pristine β-Si3N4(10-10), Cl atom (in Cl2Zr; bonded to Zr) of reacted ZrCl4 (split into Cl2Zr (on N and Si) and 2 × Cl (on Si)), θ = 0.76 nm⁻²
functional: HSE06 ΔSCF on r²SCAN+rVV10 geometries
remark: not checked against measurements; other products may be lower
Cl 2p3/2 core-electron binding energy shift (ΔCEBE) relative to Cl bound to Zr in an isolated ZrCl4 molecule: -0.94 eV

low-cristobalite SiO2 (101) facet terminated by single silanols at 4.9/nm², Cl atom (in Cl3HOTa; bonded to Ta; Cl-Ta 2.38 Å; one of 2 alike) of the adsorbed product of the step O-TaCl4* + H2O → O-TaCl3(OH)* + HCl (earlier: TaCl5 binds at O-H and loses Cl as HCl), θ = 0.61 nm⁻²
functional: PBEsol ΔSCF on r²SCAN+rVV10 geometries
remark: not checked against measurements; the product may have lower forms
Cl 2p3/2 binding energy shift with respect to the mean Cl bonded to Ta in the free TaCl5 molecule (5 atoms): -1.20 eV